crystal  system  theory  remark  result
H-terminated Si(100)-(2×1) with one H per dimer atom  reaction Si-H* + B(OEt)3 → Si-B(OEt)2* + EtOH (ligand exchange on a hydrogen-ended surface), 1.18 nm² supercell  rev-vdW-DF2//r²SCAN+rVV10  not checked against measurements  E(pre-reaction complex) − E(surface) − E(gas-phase reactant) -0.56 eV; overall reaction energy ΔE (isolated reactants → isolated products) 0.99 eV; energy of the separated products relative to the separated reactants for the best site identified 0.88 eV; reaction energy ΔE from non-interacting reactants to adsorbed products, desorption not included 0.65 eV; desorption energy of the gas-phase product 0.34 eV
amorphous SiO2 slab carrying 4.1 F atoms per nm² of surface  etch step (*O)2SiF2 + ClF3(g) → (*O)SiF3 + *OClF2 (ClF3 breaking the Si-O back bond), cleavage of the 1.61 Å bond of the Si initially coordinated by F at 1.56 and 1.58 Å and O at 1.60 and 1.61 Å, cell area 1.45 nm²  HSE06-D3(BJ)//r²SCAN+rVV10 with a ωB97M-V cluster correction  not checked against measurements; one patch of a glass that a learned potential made; one site of one small amorphous model; the surface is metastable, as it has a lower form  E_ads = E(surface + reactant) − E(surface) − E(reactant) -0.38 eV; reaction energy from separated reactants to product -0.09 eV
H/Ge(111) at a coverage of one H on every top-layer Ge atom  etch step (*Ge)GeH2Cl + H2O(g) → *GeH + GeH2Cl(OH)(g) (H2O breaking the last Ge-Ge back bond), 1.25 nm² surface cell  HSE06-D3(BJ)//r²SCAN+rVV10  not checked against measurements  E_ads = E(surface + reactant) − E(surface) − E(reactant) -0.22 eV; overall reaction energy (isolated reactants to isolated products) 0.63 eV; adsorbed product complex energy with respect to the isolated reactants 0.34 eV; desorption energy of the gas-phase product 0.29 eV
β-Si3N4(0001) with 6.0 NH2 and 6.0 NH per nm²  reaction N-H* + Al(iBu)3 → N-Al(iBu)2* + isobutane (first ligand exchange), 1.50 nm² cell  HSE06-D3(BJ)//r²SCAN+rVV10  not checked against measurements  E(pre-reaction complex) − E(surface) − E(gas-phase reactant) -1.87 eV; overall reaction energy ΔE (isolated reactants → isolated products) -1.60 eV; energy of the separated products relative to the separated reactants for the best site identified -1.89 eV; reaction energy ΔE from non-interacting reactants to adsorbed products, desorption not included -1.96 eV; desorption energy of the gas-phase product 0.36 eV
uncovered Ta(110) surface  reaction Mo(CO)6 → Mo(CO)5* + CO* (dissociative adsorption), 1.23 nm² surface cell  r²SCAN+rVV10  not checked against measurements  adsorption energy before reaction, E(adsorbed) − E(separated) -10.38 eV; reaction energy relative to the separated reactants -9.15 eV; ΔE_rxn from the separated reactants to the product, at the most favourable site found -9.98 eV
bare monoclinic HfO2(-111)  ligand transfer O* + WOF4 → O-WOF3* + F*, which hands F to a top Hf atom (originally bonded to 6 O), 1.31 nm² cell  HSE06-D3(BJ)//r²SCAN+rVV10  not checked against measurements  E_ads of the reactant prior to reaction (more negative = stronger binding) -3.33 eV; reaction energy from the separated reactants to the product -3.01 eV
H-terminated 4H-SiC(000-1) (one H per surface C atom)  etch step H(g) → H (on the site's own C), with the surface's Si-C (the named bond) parted, which frees CH4 (the first reaction of H• near the C-Si back bond of (*Si)CH3; once the site has reacted with 2 H2), 0.98 nm² surface cell  rev-vdW-DF2//r²SCAN+rVV10  not checked against measurements; on the hexagonally stacked one of this polytype's two terraces  E_ads = E(surface + reactant) − E(surface) − E(reactant) -0.10 eV; reaction energy from separated reactants to product -2.85 eV
LiF(100) slab  ligand transfer F* + AlH(CH3)2 → H* + AlF(CH3)2, which hands H to a top Li atom (originally bonded to 5 F), 1.18 nm² surface cell  r²SCAN+rVV10  not checked against measurements  E_ads of the reactant prior to reaction (more negative = stronger binding) -1.36 eV
β-ZrF4(100) with one additional formula unit of ZrF4  ligand transfer F* + BCl3 → Cl* + BFCl2, which hands Cl to the added Zr atom (originally bonded to 6 F), 1.54 nm² surface cell  RPBE//r²SCAN+rVV10  not checked against measurements  E_ads of the reactant prior to reaction (more negative = stronger binding) 0.25 eV; overall reaction energy, separated reactants to separated products -0.17 eV; final-state energy before desorption, relative to the separated reactants 0.16 eV; product desorption energy -0.33 eV
bare AlAs(110)  reaction As(CH3)3(g) → As(CH3)2* + CH3* (dissociative adsorption; As(CH3)2 goes to the As atom and CH3 to the Al atom) at two bonded surface atoms (bare Al and bare As), 1.36 nm² supercell  RPBE//r²SCAN+rVV10  not checked against measurements  E(pre-reaction complex) − E(surface) − E(gas-phase reactant) -0.42 eV; reaction energy relative to the separated reactants -0.05 eV
hydroxylated α-Al2O3(0001) with 15.3 bridging OH/nm²  reaction O-AlMeCl* + O3 → O-AlCl(CH2-OOOH)* (oxidant's insertion; following O-H* + AlMe2Cl → O-AlMeCl* + CH4; the grafted Al is bonded to one O and two OH of the surface), 1.37 nm² surface cell  rev-vdW-DF2//r²SCAN+rVV10  not checked against measurements  adsorption energy before reaction, E(adsorbed) − E(separated) -0.47 eV; reaction energy relative to the separated reactants -2.09 eV
fluorinated In2O3(111) surface of the bixbyite phase at a F coverage of 3.4 nm⁻²  ligand transfer F* + Si(CH3)4 → CH3* + SiF(CH3)3, which hands CH3 to a top In atom (originally bonded to 3 O and 3 F), 1.78 nm² surface cell  RPBE//r²SCAN+rVV10  not checked against measurements; the reagent may bind far more strongly at the surface's O  E_ads of the reactant prior to reaction (more negative = stronger binding) 0.30 eV
bare GaN(10-10)  reaction AlMe3 → AlMe2* + Me* (dissociative adsorption), 0.99 nm² supercell  RPBE//r²SCAN+rVV10  not checked against measurements  E(pre-reaction complex) − E(surface) − E(gas-phase reactant) -0.59 eV; reaction energy relative to the separated reactants -1.52 eV; reaction energy from separated reactants to product at the most stable site found -1.69 eV
bare rutile TiO2(110)  ligand transfer O* + COCl2 → O-COCl* + Cl*, which hands Cl to a top Ti atom (originally bonded to 5 O), 1.15 nm² cell  ωB97M-V//r²SCAN+rVV10  not checked against measurements; sensitive to the slab's thickness  E_ads of the reactant prior to reaction (more negative = stronger binding) -0.92 eV; reaction energy from the separated reactants to the product -2.42 eV
a-InGaZnO4 (6.9 OH/nm²)  reaction O-H* + Sn(OMe)4 → O-Sn(OMe)3* + MeOH (first ligand exchange), 1.16 nm² supercell  rev-vdW-DF2//r²SCAN+rVV10  not checked against measurements; one patch of a glass that a learned potential made  E(pre-reaction complex) − E(surface) − E(gas-phase reactant) -2.59 eV; overall reaction energy ΔE (isolated reactants → isolated products) -1.54 eV; energy of the separated products relative to the separated reactants for the best site identified -1.77 eV; reaction energy ΔE from non-interacting reactants to adsorbed products, desorption not included -2.38 eV; desorption energy of the gas-phase product 0.84 eV
hydroxylated β-Ga2O3(010) surface (5.8 terminal OH nm⁻², 5.8 bridging OH nm⁻²)  reaction O-InCl2* + H2O → O-InCl(OH)* + HCl (co-reactant's ligand exchange; following O-H* + InCl3 → O-InCl2* + HCl; the grafted In is bonded to one O and two OH of the surface), 1.37 nm² surface cell  ωB97M-V//r²SCAN+rVV10  not checked against measurements  adsorption energy before reaction, E(adsorbed) − E(separated) -0.83 eV; reaction energy ΔE, separated reactants → separated products 0.41 eV; product-complex energy relative to the separated reactants (products adsorbed, not yet desorbed) 0.18 eV; desorption energy of the gaseous product 0.24 eV
MgF2(110) slab  ligand transfer F* + In(CH3)3 → CH3* + InF(CH3)2, which hands CH3 to a top Mg atom (originally bonded to 5 F), 1.58 nm² surface cell  rev-vdW-DF2//r²SCAN+rVV10  not checked against measurements  E_ads of the reactant prior to reaction (more negative = stronger binding) -0.87 eV
hydroxylated bixbyite Y2O3(111) with 3.1×10¹⁴ cm⁻² bridging OH groups  reaction O-H* + AlMe3 → O-AlMe2* + CH4 (first ligand exchange), 1.94 nm² surface cell  r²SCAN+rVV10  not checked against measurements  adsorption energy before reaction, E(adsorbed) − E(separated) -2.79 eV; reaction energy ΔE, separated reactants → separated products -2.05 eV; ΔE_rxn from the separated reactants to the separated products, at the most favourable site found -2.76 eV; product-complex energy relative to the separated reactants (products adsorbed, not yet desorbed) -2.24 eV; desorption energy of the gaseous product 0.19 eV
clean Si(001) 2×1  reaction SiH3Cl(g) → SiH2Cl* + H* (dissociative adsorption) at neighbouring atoms of two dimers in one row (bare Ge and bare Ge), 2.36 nm² surface cell  rev-vdW-DF2//r²SCAN+rVV10  not checked against measurements  adsorption energy before reaction, E(adsorbed) − E(separated) -0.47 eV
TiN(111), with a full layer of O in the places of the next N, and H on one O in three  reaction O-H* + ZnEt2 → O-ZnEt* + C2H6 (first ligand exchange), 0.93 nm² surface cell  r²SCAN+rVV10  not checked against measurements  adsorption energy before reaction, E(adsorbed) − E(separated) -0.78 eV; reaction energy ΔE, separated reactants → separated products -1.83 eV; ΔE_rxn from the separated reactants to the separated products, at the most favourable site found -1.89 eV; product-complex energy relative to the separated reactants (products adsorbed, not yet desorbed) -2.16 eV; desorption energy of the gaseous product 0.33 eV
clean AlN(11-20)  reaction GaCl3(g) → GaCl2* + Cl* (dissociative adsorption; GaCl2 goes to the Al atom and Cl to the N atom) at two bonded surface atoms (bare Al and bare N), 1.07 nm² cell  HSE06-D3(BJ)//r²SCAN+rVV10  not checked against measurements  E(pre-reaction complex) − E(surface) − E(gas-phase reactant) -3.77 eV
pristine InAs(110) surface  etch step *InCl + Cl2(g) → *InCl-Cl + Cl (on 1 As), where Cl is shared with In (Cl2 splitting its Cl-Cl bond; once the site has reacted with 1 Cl2), 1.57 nm² surface cell  r²SCAN+rVV10  not checked against measurements  E_ads of the reactant prior to reaction (more negative = stronger binding) -0.55 eV; reaction energy from the separated reactants to the product -2.48 eV
α-AlF3(01-12) with a single AlF3 ad-unit  ligand transfer F* + HI → I* + HF, which hands I to the added Al atom (originally bonded to 5 F), 1.92 nm² surface cell  ωB97M-V//r²SCAN+rVV10  not checked against measurements  E_ads of the reactant prior to reaction (more negative = stronger binding) -0.80 eV; overall reaction energy, separated reactants to separated products 0.46 eV; final-state energy before desorption, relative to the separated reactants -0.02 eV; product desorption energy 0.48 eV
bare W(110)  reaction SiCl4 → SiCl3* + Cl* (dissociative adsorption), 1.13 nm² cell  rev-vdW-DF2//r²SCAN+rVV10  not checked against measurements  adsorption energy before reaction, E(adsorbed) − E(separated) -0.56 eV; ΔE_rxn from the separated reactants to the product, at the most favourable site found -3.25 eV